{"formula": "hexagonal Hf1 Mo1 N2", "sg": "P-6m2", "case": "substitutional W impurity at the Mo site (W_Mo), 1 in 9", "xc": "DFT (PBEsol)", "average DOS within approximately ±0.4 eV of the Fermi level [states/eV per atom]": 0.520}
{"formula": "monoclinic ordered SnSi1.5Ge0.5C2", "sg": "Cm", "case": "substitutional N impurity at the C site (N_C) (site 3 of 4), 1 in 12", "xc": "r2SCAN+D3(BJ)-ATM", "average DOS within approximately ±0.4 eV of the Fermi level [states/eV per atom]": 0.135}